DFT results

Measurements on Pt2Si (I4/mmm) find a formation enthalpy of -213 kJ/mol (298 K). According to HSE06, Pt2Si (space group Immm) has a formation energy per atom of -0.59 eV atom⁻¹.
According to PBEsol, MgPd2As (space group Fm-3m) has a formation energy per atom of -0.51 eV atom⁻¹.
At the vdW-DF2 level, IrNiCuAl3 (space group P4mm) shows a formation energy per atom of -0.58 eV atom⁻¹.
At the r²SCAN level, Cd2MgSTe2 (space group Cm) shows a formation energy per atom of -0.83 eV atom⁻¹.